Computed values

| Compound | System | Method | Remark | Result |
|---|---|---|---|---|
| otherwise clean Si(001)-2×1 | band of the bend of GeH bonded to Ge and two Si (4 modes per cell) at the reacting site before the step H* + H* → H2(g) (at the two atoms of one dimer (Ge-H and Ge-H)), 2.4 nm² cell | rev-vdW-DF2 | - | intensity-weighted centroid of the harmonic frequencies 543 cm-1 |
| Q³ α-cristobalite SiO2(101) surface (4.9 SiOH nm⁻²) | band of the scissor of CH2 bonded to two C (mixed with the antisymmetric deformation of CH3 bonded to C; one mode per cell) at the reacting site after the step O-H* + Si(nPr)Cl3 → O-Si(nPr)Cl2* + HCl, 1.6 nm² cell | PBEsol | such values missed their lab check in r2SCAN+rVV10; the product may have lower forms | harmonic frequency 1410 cm-1 |